First-principles data

At the HSE06 level, Mg3HgSTe3 (space group Amm2, orthorhombic) shows a formation energy of -0.88 eV/atom. At the MACE-MPA-0 (machine-learned potential) level, La2BaSe3 (space group P-3m1, trigonal) shows a formation energy of -2.00 eV/atom. At the WC level, CuPt2Mo (space group P4/mmm, tetragonal) shows a formation energy of -0.30 eV/atom. According to PBEsol, Al2InGa4N7 (space group R3m, rhombohedral) has a formation energy of -0.40 eV/atom. According to PET-OMAD-S (machine-learned potential), AgSrI5Br (space group P1, triclinic) has a formation energy of -0.84 eV/atom. At the PBEsol+D3 level, InGa2Al3P6 (space group P-4m2) shows a formation energy of -0.45 eV/atom. At the PET-OMat-S (machine-learned potential) level, Al2Ga2N3Sb (space group Cmm2, orthorhombic) shows a formation energy of -0.24 eV/atom. According to r²SCAN+rVV10, Cs2SeSO5 (space group P1, triclinic) has a formation energy of -1.54 eV/atom. At the MACE-MPA-0 (machine-learned potential) level, ZnAgNO4 (space group I-4, tetragonal) shows a formation energy of -0.46 eV/atom. At the HSE06 level, W3MoTa6 (space group Amm2, orthorhombic) shows a formation energy of -0.11 eV/atom. Measurements on BiAsO4 (phase not stated) find a formation enthalpy of -795.21 kJ/mol (298.15 K). According to LDA, beta-BiAsO4 has a formation energy of -1.46 eV/atom. At the HSE06 level, CdTi4C2P (space group P-6m2, hexagonal) shows a formation energy of -0.90 eV/atom. At the SG4 level, TlAlPAs (space group R3m) shows a formation energy of -0.06 eV/atom. At the r²SCAN level, BeRbK3P2 (space group R3m, rhombohedral) shows a formation energy of -0.51 eV/atom. At the mBEEF level, GaCoRuHf (space group F-43m, cubic) shows a formation energy of -0.67 eV/atom. At the rVV10 level, SnGa2CdO6 (space group P-3m1, trigonal) shows a formation energy of -1.64 eV/atom. At the SCAN level, AlY3Sc2N6 (space group Cmmm, orthorhombic) (remark: doubtful: it includes the strain energy of another functional's geometry) shows a formation energy of -1.83 eV/atom. According to r²SCAN+D4, CuCd2AlS4 (space group I-4) has a formation energy of -0.94 eV/atom. According to PET-OMat-S (machine-learned potential), Cd3PbSe2Te2 (space group Cm, monoclinic) has a formation energy of -0.39 eV/atom. At the r²SCAN+rVV10 level, ZrHf3 (space group Cmmm, orthorhombic) (remark: doubtful: it includes the strain energy of another functional's geometry) shows a formation energy of 0.08 eV/atom. At the HSE06 level, InMg2PN4 (space group Pmn2_1, orthorhombic) (remark: doubtful: it includes the strain energy of another functional's geometry) shows a formation energy of -0.74 eV/atom. At the PET-OMat-S+D3(BJ) (machine-learned potential) level, Mg2Ca4SSe5 (space group C2/m, monoclinic) shows a formation energy of -1.84 eV/atom. At the HSE06 level, Cd3NiO4 (space group Pmmm, orthorhombic) shows a formation energy of -1.08 eV/atom. At the vdW-DF2 level, Al3InSb2As2 (space group R3m, rhombohedral) shows a formation energy of -0.38 eV/atom.